Computed values

Within DFT-r2SCAN, O6Pb3S (Cmcm) (remark: doubtful) is found to have a hole mass (harmonic mean over directions) of 4.228 m_e.
Within vdW-DF-C09, N8Si5Zr (Pm) is found to have a hole mass (harmonic mean over directions) of 1.151 m_e.
ordered Ge0.25Si0.75O2 (P2/m) was studied in GLLB-SC, where its hole mass (harmonic mean over directions) equals 1.557 m_e.
Within PBE+D3(BJ), CK4PbTe (R3m) (remark: doubtful) is found to have a hole mass (harmonic mean over directions) of 2.332 m_e.